DFT results

rocksalt HfC (space group Fm-3m, No. 225) was studied in SG4, where its atomic volume equals 12.2 Å³ per atom. Ge5C (space group P21) (+3% uniaxial strain along [010]) was studied in HSE06, where its theoretical band-gap energy equals 0.00 eV. Within r²SCAN, WMoO4 (space group R3m) (remark: doubtful: it includes the strain energy of another functional's geometry) is found to have a heat of formation of -2.05 eV atom⁻¹. Within OFR2, Hf4AsGaN2 (space group P-6m2) is found to have a theoretical band-gap energy of 0.00 eV. Within GGA-PBEsol, wurtzite ZnO (space group P63mc) (+0.8% biaxial strain in the (11-20) plane) is found to have a strain energy of 0.545 meV per atom and an avg. in-plane stress (+ = tension) of 1.485 GPa. Within GGA-PBEsol, Ni2CuAl (space group P4/mmm, No. 123) is found to have a DOS within ~0.2 eV of E_F of 0.259 states/eV per atom, an average v_F of 4.478 10⁵ m/s, a shear modulus (VRH average) of 91.38 GPa, a Young's modulus (Voigt–Reuss–Hill average) of 236.1 GPa, a stiffness matrix element C11 of 277.3 GPa and a stiffness matrix element C12 of 126.5 GPa. La4Ag2O (space group I4/mmm) was studied in GGA-PBEsol, where its lowest optical phonon frequency at Γ (imaginary shown as negative) equals 54.86 1/cm. Within LAK, Ca2FeWO6 (space group Fm-3m, No. 225) is found to have a theoretical band-gap energy of 0.00 eV.